Computed values

[ωB97M-V/SMD//B3LYP-D4 with no outer waters] reaction [Cu(H2O)6]²⁺ + C2H8N2 ⇌ [Cu(C2H8N2)(H2O)3]²⁺ + 3 H2O in aqueous solution, ligand, in any protonation state: ethylenediamine (remark: this method missed its lab check; the method's mean absolute error on like measurements is 8.1 log units): lg K for complex formation at 25 °C = 18.2, ΔG°_rxn(25 °C) = -103.6 kJ mol⁻¹